Compound & Symmetry & System & Method & Remark & Result & experimental value \\
\hline
VZr$_2$HfN$_4$ & P$\bar{6}$m2, no. 187 & - & r2SCAN & - & resistivity from phonons at 300 K (in the basal plane) 118.1 μΩ cm; resistivity from phonons at 300 K (along c) 57.21 μΩ cm; electron-phonon coupling constant λ 0.743; electrons' mean free path at 300 K 2.202 nm & - \\
CaZnGeH & P4/nmm & on the lattice of CaNiGeH & r2SCAN & - & resistivity from phonons at 300 K (in the basal plane) 13.22 μΩ cm; resistivity from phonons at 300 K (along c) 37.56 μΩ cm; electron-phonon coupling constant λ 0.404; electrons' mean free path at 300 K 10.00 nm & - \\
bcc Ta & - & +2.4% strain along [111], no Poisson relaxation & PBEsol & - & resistivity from phonons at 300 K (in the basal plane) 14.34 μΩ cm; resistivity from phonons at 300 K (along c) 14.26 μΩ cm; electron-phonon coupling constant λ 1.018; electrons' mean free path at 300 K 3.297 nm & unstrained Ta (Im-3m): resistivity = 12.4 μΩ cm (bulk), resistivity = 13.5 μΩ cm (298 K), electron–phonon coupling constant = 0.65 (by McMillan's formula, from Tc and Debye temperature, mu* = 0.13) \\
Zr$_2$Hf$_2$CN$_3$ & P3m1, no. 156 & - & r2SCAN & - & resistivity from phonons at 300 K (in the basal plane) 35.48 μΩ cm; resistivity from phonons at 300 K (along c) 15.92 μΩ cm; electron-phonon coupling constant λ 0.516; electrons' mean free path at 300 K 6.512 nm & - \\
Zn3Ag & P-6m2 & - & r2SCAN & - & resistivity from phonons at 300 K (in the basal plane) 7.215 μΩ cm; resistivity from phonons at 300 K (along c) 5.841 μΩ cm; electron-phonon coupling constant λ 0.389; electrons' mean free path at 300 K 16.14 nm & Ag0.25Zn0.75 (alloy, P63/mmc): electron–phonon coupling constant = 0.312 \\
In$_2$Au$_4$La & I4/mmm, no. 139 & - & r2SCAN & - & resistivity from phonons at 300 K (in the basal plane) 24.84 μΩ cm; resistivity from phonons at 300 K (along c) 27.88 μΩ cm; electron-phonon coupling constant λ 0.454; electrons' mean free path at 300 K 7.385 nm & - \\
Hf4Ga2CN & P-3m1 & - & r2SCAN & - & resistivity from phonons at 300 K (in the basal plane) 26.50 μΩ cm; resistivity from phonons at 300 K (along c) 40.64 μΩ cm; electron-phonon coupling constant λ 0.540; electrons' mean free path at 300 K 6.941 nm & - \\
In$_2$Cu$_2$Sr & I4/mmm, no. 139 & - & PBEsol & - & resistivity from phonons at 300 K (in the basal plane) 9.265 μΩ cm; resistivity from phonons at 300 K (along c) 14.64 μΩ cm; electron-phonon coupling constant λ 0.342; electrons' mean free path at 300 K 11.01 nm & - \\
TiRh2Ga & I4/mmm & - & r2SCAN & - & resistivity from phonons at 300 K (in the basal plane) 136.5 μΩ cm; resistivity from phonons at 300 K (along c) 10.96 μΩ cm; electron-phonon coupling constant λ 0.419; electrons' mean free path at 300 K 9.822 nm & - \\
Cu$_2$Ta$_2$Si$_2$AsP & P4mm, no. 99 & constrained to the Zr$_2$Cu$_2$Si$_2$AsP lattice & PBEsol & - & resistivity from phonons at 300 K (in the basal plane) 31.23 μΩ cm; resistivity from phonons at 300 K (along c) 55.43 μΩ cm; electron-phonon coupling constant λ 0.451; electrons' mean free path at 300 K 4.890 nm & - \\
GaVHf & P4/nmm, no. 129 & - & PBEsol & doubtful & resistivity from phonons at 300 K (in the basal plane) 27.31 μΩ cm; resistivity from phonons at 300 K (along c) 68.25 μΩ cm; electron-phonon coupling constant λ 0.599; electrons' mean free path at 300 K 3.333 nm & - \\
Sn$_2$HfSc$_3$C$_2$ & P3m1, no. 156 & - & r2SCAN & - & resistivity from phonons at 300 K (in the basal plane) 16.40 μΩ cm; resistivity from phonons at 300 K (along c) 368.4 μΩ cm; electron-phonon coupling constant λ 0.334; electrons' mean free path at 300 K 8.332 nm & - \\
AuBa & R$\bar{3}$m, no. 166 & - & PBEsol & - & resistivity from phonons at 300 K (in the basal plane) 36.02 μΩ cm; resistivity from phonons at 300 K (along c) 33.89 μΩ cm; electron-phonon coupling constant λ 0.201; electrons' mean free path at 300 K 10.34 nm & - \\
Zr$_2$N & P$\bar{3}$1m, no. 162 & constrained to the Zr$_2$O lattice & r2SCAN & - & resistivity from phonons at 300 K (in the basal plane) 143.9 μΩ cm; resistivity from phonons at 300 K (along c) 93.55 μΩ cm; electron-phonon coupling constant λ 0.687; electrons' mean free path at 300 K 1.998 nm & - \\
Sc2GeSe & R-3m & on the lattice of Sc2GeS & PBEsol & - & resistivity from phonons at 300 K (in the basal plane) 19.57 μΩ cm; resistivity from phonons at 300 K (along c) 25.04 μΩ cm; electron-phonon coupling constant λ 0.175; electrons' mean free path at 300 K 14.48 nm & - \\
Ti$_5$C$_2$N$_3$ & P$\bar{6}$m2, no. 187 & - & r2SCAN & doubtful & resistivity from phonons at 300 K (in the basal plane) 120.9 μΩ cm; resistivity from phonons at 300 K (along c) 106.9 μΩ cm; electron-phonon coupling constant λ 1.269; electrons' mean free path at 300 K 1.282 nm & - \\
Mg2Y2Au2AgZn & P-4m2 & on the lattice of Mg2Sc2Au2AgZn & r2SCAN & - & resistivity from phonons at 300 K (in the basal plane) 23.05 μΩ cm; resistivity from phonons at 300 K (along c) 23.57 μΩ cm; electron-phonon coupling constant λ 0.539; electrons' mean free path at 300 K 5.538 nm & - \\
Al$_5$Mo & P$\bar{6}$2m, no. 189 & - & r2SCAN & - & resistivity from phonons at 300 K (in the basal plane) 38.99 μΩ cm; resistivity from phonons at 300 K (along c) 20.90 μΩ cm; electrons' mean free path at 300 K 4.920 nm & - \\
AlTiY & P4/nmm, no. 129 & constrained to the YHfAl lattice & PBEsol & - & resistivity from phonons at 300 K (in the basal plane) 101.8 μΩ cm; resistivity from phonons at 300 K (along c) 151.9 μΩ cm; electron-phonon coupling constant λ 0.526; electrons' mean free path at 300 K 1.760 nm & - \\
CuRu$_2$ & R32, no. 155 & - & PBEsol & - & resistivity from phonons at 300 K (in the basal plane) 80.27 μΩ cm; resistivity from phonons at 300 K (along c) 97.99 μΩ cm; electron-phonon coupling constant λ 0.769; electrons' mean free path at 300 K 1.693 nm & - \\
ZnTi$_2$Sb$_3$ & P$\bar{4}$m2, no. 115 & - & r2SCAN & - & resistivity from phonons at 300 K (in the basal plane) 38.05 μΩ cm; resistivity from phonons at 300 K (along c) 125.2 μΩ cm; electron-phonon coupling constant λ 0.473; electrons' mean free path at 300 K 3.875 nm & - \\
Ag$_2$TiSb & P4/mmm, no. 123 & constrained to the TiCu$_2$Sb lattice & PBEsol & - & resistivity from phonons at 300 K (in the basal plane) 9.045 μΩ cm; resistivity from phonons at 300 K (along c) 14.26 μΩ cm; electron-phonon coupling constant λ 0.143; electrons' mean free path at 300 K 14.08 nm & - \\
ZnAuLa$_2$Si$_2$ & P$\bar{6}$m2, no. 187 & - & r2SCAN & - & resistivity from phonons at 300 K (in the basal plane) 78.50 μΩ cm; resistivity from phonons at 300 K (along c) 662.7 μΩ cm; electron-phonon coupling constant λ 0.790; electrons' mean free path at 300 K 1.965 nm & - \\
AuTaTi & P4/nmm, no. 129 & - & r2SCAN & - & resistivity from phonons at 300 K (in the basal plane) 25.62 μΩ cm; resistivity from phonons at 300 K (along c) 47.41 μΩ cm; electron-phonon coupling constant λ 0.557; electrons' mean free path at 300 K 3.852 nm & - \\